DFT results

When glassy Ge5S10Se67Si18 is calculated with r2SCAN+D3 (remark: a learned potential made the glass), the ΔEf is -0.254 eV atom⁻¹.